Calculated properties

| Formula | Symmetry | Case | expt. | Functional | Surface energy [J/m2] |
|---|---|---|---|---|---|
| fluorite zirconium oxide | - | (331) facet, outermost layer O, subsurface Zr | ZrO2 (amorphous): mean surface energy = 0.7 J/m² (surface enthalpy, derived from calorimetric data) | DFT-r2SCAN | 1.2 |
| SmCuS₂ | #14 | (102) facet, outermost layer Cu, subsurface Sm | - | DFT-r2SCAN | 0.5 |
| Zr₅Sn₃N | #193 | (10-10) facet, outermost layer Sn, subsurface Zr | - | DFT-r2SCAN | 1.5 |
| C₆H₈CdI₂N₄ | #15 | (001) facet, outermost layer H, subsurface CH | - | r2SCAN+rVV10 | 0.1 |